DFT results

tetragonal HfSiO4 (I41/amd); DFT (PBE); a-axis lattice constant 6.646 Å; cell parameter along the c axis 6.014 Å [measured: a = 6.57, c = 5.96 Å (hafnon)]
rucklidgeite (PbBi2Te4) (R-3m), nanosheet, N = 2 layers; rVV10; conduction band minimum below the vacuum level 4.63 eV
Hf3S5Te, nanosheet; DFT (PBE); mean NN distance 2.587 Å; thickness excluding van der Waals radii 3.326 Å; a-axis lattice constant 6.401 Å; average nearest-neighbor distance around S (CN = 3) 2.550 Å
TiSi, (110) film, about 7 Å thick; DFT (LDA); DOS near EF (about ±0.2 eV) 0.956 states/eV per atom